Calculated properties

formula; system; theory; remark; segregation energy from the film's middle (negative if favorable) [eV per La]
slab model of the antipolar orthorhombic Pbca HfO₂ (001) surface (free-standing, 6 cation layers); indexed on a 10.0 × 5.2 × 5.0 Å cell, bare, doped with 1 La for Hf and 1 interstitial H per 52 Å² cell, dopants in the second cation layer; r2SCAN+rVV10; "this method missed its lab check; includes a move of the H to the surface; includes a rearrangement of a face with the dopants in the middle"; -1.103